Calculated properties

1. Ag2In4BiSbTe4 (space group C222, #21): PET-OMat-S (machine-learned potential) isotropic shear modulus μ (Hill approximation) 13.67 GPa, Hill-averaged Young's modulus 36.18 GPa, highest Gamma-point phonon wavenumber of the calculated cell 163.3 1/cm, enthalpy of mixing ΔH_mix from the I-4m2 end members AgIn2SbTe2 and AgIn2BiTe2 -0.062 meV atom⁻¹, Voigt-Reuss-Hill Poisson ratio ν_VRH 0.324, longitudinal sound velocity vl (polycrystalline) 3.006 km/s